Calculated properties

When a surface O atom (bonded to Si, and to Si of the adsorbate; 0.4 Å below the adsorbate-free surface's top heavy atom) beside the adsorbed product of the step O-H* + SiH2(NEt2)2 → O-SiH2(NEt2)* + HNEt2 on OH-terminated amorphous SiO2 (4.1 OH nm⁻²) (coverage 0.69 per nm²) is calculated with r2SCAN on r2SCAN+rVV10 geometries (remark: one small patch, and a learned potential made the glass; the surface is metastable, as it has a lower form; the product may have lower forms), the net Bader charge of the oxygen atom in the ground state is -1.62 e and the Bader charge of O with the core hole (hole charge included) is -0.90 e.